Simulation summary

rhodium aluminide (Pm-3m), Br bound to the Al vacancy, Br next to 8 Rh and 6 Al; r²SCAN; shortest Br-Rh distance: 2.70 Å; shortest Br-Al distance: 3.00 Å; distance of Br from the nearest ideal Al site (a vacated one): 0.00 Å